Relaxed structures from a DFT study of an O vacancy near the interface of SiO2 on Si0.75Ge0.25(001) strained to Si

They can include metastable forms and reference structures, such as a clean host or a free molecule. Learned potentials proposed many of the starting structures, and made any amorphous part.

A reaction's end (Ge20H9NO68Si113), relaxed in HSE06:
211
Lattice="10.8886 0 0 0 10.8886 0 0.5327 0.1803 30.2467" pbc="T T T"
O 2.833 8.204 0.177
O 8.335 2.722 0.276
Si 4.438 4.127 0.65
Si 1.678 7.106 0.616
Si 1.31 1.289 0.723
Si 3.951 9.326 0.655
Si 7.266 1.572 0.785
Si 7.481 7.394 0.789
Si 9.176 9.119 0.769
Si 9.451 3.791 0.858
Si 2.843 5.427 1.858
Si 2.838 0.045 1.992
Si 8.338 5.537 1.993
Si 0.118 8.209 1.986
Si 5.602 8.215 1.96
Si 5.7 2.777 2.072
Si 8.312 10.861 2.112
Si 0.064 2.614 2.184
Si 4.225 1.418 3.339
Si 1.522 4.081 3.322
Si 4.221 6.791 3.273
Si 7.013 4.164 3.413
Si 9.716 6.821 3.393
Si 1.484 9.564 3.361
Si 6.87 9.565 3.42
Si 9.628 1.295 3.532
Si 2.892 2.778 4.723
Si 2.887 8.189 4.663
Si 8.312 8.205 4.722
Ge 5.523 0.039 4.798
Si 8.327 2.774 4.788
Ge 0.161 5.423 4.766
Ge 5.547 5.462 4.757
Ge 0.137 10.836 4.853
Ge 1.549 6.855 6.135
Si 4.165 9.519 6.147
Ge 1.53 1.415 6.16
Ge 6.943 1.431 6.182
Si 4.203 4.098 6.172
Si 9.675 4.078 6.185
Ge 6.955 6.859 6.155
Si 9.619 9.497 6.203
Si 8.316 5.447 7.525
Si 2.881 5.475 7.547
Si 5.55 8.215 7.532
Si 11.015 8.174 7.537
Si 2.856 10.893 7.537
Si 0.135 2.748 7.564
Si 5.564 2.777 7.561
Si 8.302 10.91 7.553
Si 4.192 1.404 8.875
Si 9.643 1.398 8.923
Si 1.52 4.101 8.889
Si 6.966 4.104 8.909
Si 9.658 6.812 8.882
Si 4.211 6.859 8.92
Si 1.487 9.536 8.891
Si 6.918 9.56 8.892
Si 8.295 8.186 10.206
Si 2.893 2.781 10.257
Si 8.315 2.773 10.311
Ge 11.008 5.427 10.275
Ge 5.58 5.459 10.291
Si 2.854 8.229 10.288
Ge 5.526 10.928 10.275
Ge 11.004 10.888 10.293
Si 9.591 9.498 11.624
Ge 1.539 1.425 11.657
Ge 6.883 1.445 11.704
Si 4.219 4.098 11.699
Si 9.674 4.093 11.73
Ge 1.517 6.811 11.681
Ge 6.979 6.861 11.688
Si 4.162 9.598 11.702
Si 10.928 8.137 12.986
Si 5.541 8.235 12.999
Si 8.225 10.847 12.965
Si 2.862 0.1 13.122
Si 11.079 2.756 13.073
Si 2.92 5.462 13.084
Si 8.329 5.466 13.093
Si 5.531 2.813 13.168
Si 9.605 1.322 14.221
Si 1.392 9.527 14.243
Si 4.267 6.897 14.406
Si 6.871 9.546 14.391
Si 1.619 4.072 14.462
Si 6.961 4.174 14.494
Si 9.641 6.838 14.482
Si 4.177 1.479 14.601
Si 8.354 2.674 15.648
Si 2.785 8.285 15.602
Si 10.839 10.761 15.56
Ge 11.094 5.441 15.782
Si 8.228 8.234 15.777
Ge 5.671 5.642 15.907
Ge 5.577 10.923 15.871
Si 3.076 3.02 16.101
O 1 0.856 16.343
Si 10.031 3.657 16.934
Si 1.815 6.714 16.988
Si 7.259 1.208 17.105
Si 3.948 9.645 17.077
Si 9.347 9.779 17.066
O 3.193 5.938 17.345
Si 0.707 2.003 17.435
Ge 6.895 7.165 17.433
O 2.218 2.591 17.493
Si 4.232 4.562 17.455
O 8.335 10.961 17.634
H 3.05 10.591 17.794
O 6.662 2.11 18.334
H 9.563 4.017 18.287
O 1.076 7.216 18.364
O 9.958 8.976 18.367
Si 5.312 8.526 18.568
O 11.095 1.289 18.797
Si 6.081 3.562 18.839
H 2.18 4.501 18.9
N 3.16 4.425 19.14
O 7.396 4.528 19.123
O 9.554 6.417 19.122
Si 10.597 7.67 19.09
Si 7.96 6.053 19.325
O 5.947 9.776 19.45
H 3.27 3.603 19.715
H 3.381 5.24 19.704
O 4.723 7.485 19.726
O 5.422 3.264 20.317
Si 10.83 1.215 20.375
O 11.029 8.109 20.587
O 9.248 1.116 20.742
O 4.697 0.787 20.912
O 7.753 6.372 20.926
Si 5.62 10.357 20.923
O 0.644 10.748 20.93
O 0.568 2.553 21.014
Si 4.535 7.644 21.333
Si 4.681 2.323 21.395
O 3.131 2.76 21.468
Si 10.911 9.389 21.558
O 7 10.774 21.626
O 1.569 4.869 21.729
O 3.032 7.139 21.661
O 4.812 9.193 21.725
O 9.333 9.629 21.838
Si 8.557 0.156 21.859
Si 1.662 3.247 21.961
O 5.541 6.712 22.177
Si 7.046 6.155 22.368
Si 2.331 6.015 22.589
O 5.381 2.515 22.831
O 7.021 4.594 22.817
O 0.792 9.114 22.941
O 8.752 0.845 23.295
O 3.495 5.213 23.362
O 1.332 2.802 23.465
O 7.736 6.985 23.578
O 1.376 6.689 23.687
Si 6.277 3.498 23.753
H 1.809 3.2 24.199
Si 0.682 8.069 24.162
O 10.045 7.746 24.487
O 7.284 2.571 24.598
Si 8.122 1.195 24.728
O 5.356 4.267 24.838
Si 3.967 5.074 24.891
Si 8.598 7.237 24.925
O 7.18 10.84 25.203
O 1.383 8.681 25.459
O 2.779 4.205 25.577
O 4.144 6.529 25.55
O 9.359 1.452 25.732
O 8.733 5.84 25.747
O 7.973 8.395 25.878
O 5.456 8.828 25.971
H 2.881 10.603 26.122
Si 6.893 9.569 26.175
O 0.79 2.707 26.421
Si 4.569 7.642 26.65
Si 2.163 9.439 26.653
Si 10.179 2.245 26.869
Si 2.065 3.579 26.887
O 9.374 3.621 27.195
Si 8.994 5.202 27.214
O 3.241 8.355 27.242
O 3.15 2.631 27.604
O 5.327 4.16 27.658
O 6.933 10.175 27.682
O 5.417 6.837 27.779
O 1.102 9.95 27.764
O 1.657 4.793 27.854
O 10.216 6.033 27.908
O 5.401 1.458 27.991
O 10.362 1.185 28.084
O 7.632 5.379 28.058
Si 4.606 2.834 28.27
Si 6.052 5.454 28.342
Si 6.173 0.242 28.747
Si 0.594 5.549 28.804
Si 11.053 10.778 28.793
O 9.957 9.769 29.439
O 1.39 6.748 29.533
H 7.737 7.333 29.601
O 5.115 10.219 29.566
O 7.238 0.947 29.725
O 4.454 3.143 29.849
O 10.906 4.488 29.863
O 5.802 5.372 29.945
H 2.405 2.439 30.029
O 1.019 0.381 30.064

A reaction's end (Ge20H9NO68Si113), relaxed in HSE06:
211
Lattice="10.8886 0 0 0 10.8886 0 0.5327 0.1803 30.2467" pbc="T T T"
O 2.83 8.194 0.18
O 8.334 2.717 0.275
Si 4.418 4.128 0.649
Si 1.675 7.098 0.615
Si 1.295 1.275 0.721
Si 3.945 9.319 0.652
Si 7.257 1.575 0.783
Si 7.471 7.385 0.777
Si 9.161 9.115 0.754
Si 9.455 3.78 0.853
Si 2.83 5.421 1.865
Si 2.826 0.031 1.988
Si 8.331 5.526 1.979
Si 0.104 8.201 1.973
Si 5.593 8.203 1.954
Si 5.684 2.772 2.065
Si 8.298 10.852 2.103
Si 0.057 2.601 2.186
Si 4.215 1.404 3.33
Si 1.511 4.067 3.321
Si 4.214 6.78 3.272
Si 7.004 4.154 3.403
Si 9.705 6.809 3.38
Si 1.472 9.548 3.354
Si 6.86 9.551 3.413
Si 9.617 1.278 3.527
Si 2.878 2.758 4.714
Si 2.874 8.171 4.658
Si 8.3 8.186 4.711
Si 8.312 2.757 4.78
Ge 0.143 5.406 4.758
Ge 5.537 5.445 4.75
Ge 0.124 10.816 4.846
Ge 5.508 10.909 4.789
Ge 1.535 6.832 6.127
Ge 6.947 6.839 6.148
Si 4.153 9.499 6.141
Ge 1.519 1.394 6.152
Ge 6.928 1.409 6.173
Si 4.189 4.076 6.158
Si 9.661 4.058 6.178
Si 9.607 9.473 6.192
Si 5.542 2.751 7.547
Si 2.863 5.443 7.534
Si 8.302 5.423 7.52
Si 10.999 8.147 7.528
Si 5.538 8.191 7.524
Si 2.841 10.868 7.531
Si 8.287 10.881 7.54
Si 11.008 2.723 7.554
Si 4.178 1.377 8.868
Si 9.628 1.366 8.907
Si 1.506 4.069 8.884
Si 6.943 4.075 8.892
Si 4.194 6.827 8.9
Si 9.646 6.787 8.877
Si 1.471 9.508 8.881
Si 6.909 9.531 8.885
Si 8.284 8.157 10.206
Si 2.869 2.739 10.256
Si 8.286 2.733 10.283
Ge 5.556 5.428 10.274
Ge 10.995 5.397 10.267
Si 2.84 8.192 10.267
Ge 5.518 10.902 10.263
Ge 10.982 10.853 10.283
Si 9.579 9.468 11.632
Ge 1.512 1.377 11.66
Ge 6.882 1.402 11.704
Si 4.203 4.058 11.683
Si 9.637 4.054 11.689
Ge 1.505 6.786 11.672
Ge 6.956 6.824 11.672
Si 4.154 9.558 11.671
Si 11.004 2.703 13.038
Si 10.916 8.103 12.99
Si 5.54 8.219 12.983
Si 8.214 10.806 12.99
Si 2.906 5.422 13.064
Si 8.299 5.414 13.064
Si 2.844 10.911 13.098
Si 5.519 2.773 13.15
Si 9.57 1.291 14.264
Si 1.399 9.459 14.269
Si 1.52 4.051 14.382
Si 9.6 6.791 14.45
Si 4.266 6.871 14.372
Si 6.862 9.499 14.419
Si 4.173 1.395 14.542
Si 6.96 4.115 14.49
Si 2.785 8.186 15.63
Si 10.88 10.752 15.567
Si 8.313 2.63 15.727
Ge 11.023 5.402 15.761
Si 8.246 8.181 15.796
Si 2.976 2.935 15.904
Ge 5.788 5.716 15.865
Ge 5.557 10.881 15.889
O 1.044 0.883 16.306
Si 10.035 3.615 16.96
Si 4.095 4.639 16.979
Si 1.717 6.643 17.004
Si 3.952 9.562 17.083
Si 9.409 9.725 17.063
Si 7.258 1.109 17.172
Si 0.779 2.011 17.436
O 2.296 2.622 17.427
H 6.744 3.869 17.451
O 2.92 5.659 17.496
Ge 6.98 7.117 17.545
O 8.357 10.86 17.601
H 3.035 10.481 17.811
H 9.607 4.02 18.31
O 1.095 7.28 18.359
O 9.974 8.976 18.406
O 6.739 1.835 18.529
N 4.677 4.12 18.603
Si 5.35 8.516 18.6
O 11.203 1.239 18.774
Si 6.479 3.441 18.897
H 3.99 3.496 19.03
H 4.608 4.96 19.182
O 9.657 6.447 19.25
Si 10.662 7.718 19.161
O 7.677 4.485 19.448
O 5.933 9.819 19.422
Si 8.094 6.035 19.49
O 4.764 7.495 19.766
Si 10.975 1.272 20.369
O 5.935 3.113 20.458
O 11.138 8.2 20.625
O 9.397 1.226 20.76
O 0.771 2.629 20.877
Si 5.681 10.419 20.909
O 4.712 0.813 20.983
O 7.819 6.503 21.038
O 0.769 10.821 20.981
O 3.373 3.027 21.109
Si 4.847 2.386 21.358
Si 4.59 7.694 21.376
O 7.098 10.868 21.508
O 1.673 4.97 21.63
Si 11 9.477 21.602
Si 1.911 3.354 21.749
O 3.069 7.292 21.739
O 4.958 9.226 21.747
Si 8.636 0.259 21.827
O 9.418 9.734 21.832
O 5.551 6.708 22.207
Si 7.063 6.196 22.442
Si 2.361 6.097 22.564
O 5.293 2.6 22.901
O 7.054 4.632 22.876
O 0.824 9.184 23.011
O 1.736 2.774 23.239
O 8.74 0.93 23.282
O 3.503 5.292 23.37
O 1.334 6.706 23.641
O 7.7 7.041 23.666
Si 6.257 3.547 23.788
H 2.138 3.209 23.995
Si 0.687 8.084 24.179
O 10.043 7.788 24.501
O 7.242 2.589 24.634
Si 8.101 1.225 24.722
O 5.368 4.358 24.873
Si 3.959 5.13 24.898
Si 8.61 7.277 24.978
O 7.186 10.843 25.181
O 2.782 4.219 25.549
O 1.404 8.62 25.503
O 4.093 6.574 25.589
O 9.335 1.469 25.736
O 8.756 5.869 25.781
O 8.005 8.43 25.949
O 5.475 8.835 25.97
H 2.838 10.619 26.093
Si 6.901 9.593 26.18
O 0.775 2.708 26.375
Si 4.572 7.676 26.672
Si 2.162 9.448 26.663
Si 2.044 3.589 26.84
Si 10.173 2.256 26.86
O 9.383 3.635 27.21
Si 8.987 5.211 27.24
O 3.273 8.421 27.287
O 3.118 2.649 27.59
O 5.295 4.176 27.667
O 6.919 10.217 27.678
O 1.618 4.801 27.806
O 5.419 6.854 27.792
O 1.094 9.958 27.77
O 5.362 1.473 28.003
O 10.185 6.045 27.967
O 10.367 1.198 28.079
O 7.612 5.365 28.066
Si 4.566 2.851 28.267
Si 6.035 5.461 28.348
Si 6.149 0.263 28.748
Si 0.591 5.539 28.805
Si 11.037 10.783 28.789
O 9.934 9.773 29.426
O 1.406 6.729 29.53
H 7.722 7.327 29.591
O 5.108 10.223 29.57
O 7.217 0.966 29.724
O 4.411 3.157 29.849
O 10.936 4.465 29.872
H 2.387 2.415 30.016
O 5.785 5.376 29.953
O 0.986 0.368 30.079
